At the DD-PBE0 on HSE06 geometries level, the complex formed by a B-site vacancy and S replacing N in BN (boron nitride) (space group F4̄3m) (Q = +1, S = 1/2, point group ~Cs) (remark: may be spin-contaminated) shows a net spin on all the B atoms of 0.03 electrons, a net spin on all the N atoms of 0.92 electrons and a net spin on all the S atoms of 0.05 electrons.